DFT results

PBE0-D3(BJ)//ωB97X-D3(BJ) predicts that the gas-phase dissociative electron attachment e⁻ + PGMEA → CH3CHOC(O)CH3⁻ + CH2OMe (parent molecule: 1-methoxy-2-propyl acetate) (remark: not checked against measurements) has a thermochemical threshold energy at 0 K of 3.14 eV.